Simulation summary

With vdW-DF2, we obtain for alpha-cesium lead trichloride a calculated energy band gap of 2.40 eV. Calculations on W2SSe3 (C2/m) (+3% biaxial strain in the (100) plane, other dimensions held) with vdW-DF-cx yield a calculated energy band gap of 0.59 eV.